compound; symmetry; system; functional; result
ScTi3C4; Cmmm; (010) plane strained biaxially by +3%, remaining dimensions unchanged; DFT-LDA; mean density of states in a window of roughly ±0.2 eV centred on EF 0.287 states/eV per atom
BaFeO3; P63/mmc; -; PBE+U; "mean density of states in a window of roughly ±0.2 eV centred on EF 0.752 states/eV per atom; near-EF spin polarization 79.73 %; maximum site-projected spin moment 3.512 μB"